DFT results

With HSE06+D3, we obtain for MnVOF₅·4H₂O (P1, No. 1) (remark: the magnetic order is undecided) a net moment of 0.25 μB/atom.